| Compound | System | Method | Remark | C_Q (e²qQ/h) of ¹⁷O [MHz] | Quadrupolar asymmetry parameter η_Q |
|---|---|---|---|---|---|
| low-density amorphous InGaZnO4 (4.75 g/cm³) | O atom (bonded to 1 In and 3 Zn; 3.67 Å from the defect) at an O vacancy with one H 4.1 Å away (charge +1; as H on metal; the missing O was bonded to 2 Ga and 1 Zn; the metals nearest to the vacant site are Zn at 2.0 Å, Ga at 2.5 Å, Ga at 3.3 Å, In at 3.6 Å and In at 3.7 Å) | DFT-r2SCAN | such values missed their lab check; a learned potential made the glass; includes a lasting rearrangement of the glass | -3.07 | 0.78 |
| a-In–Ga–Zn–O with cation ratio In:Ga:Zn = 1:2:1 | O atom (bonded to 1 In, 1 Ga and 2 Zn; 2.84 Å from the defect) at interstitial H (charge -1; as H on metal; nearest metals Zn at 1.7 Å, Ga at 1.9 Å, Zn at 2.4 Å, Ga at 2.5 Å and In at 3.4 Å) | DFT-r2SCAN | such values missed their lab check; a learned potential made the glass; usually not the lowest form at this charge | 3.56 | 0.24 |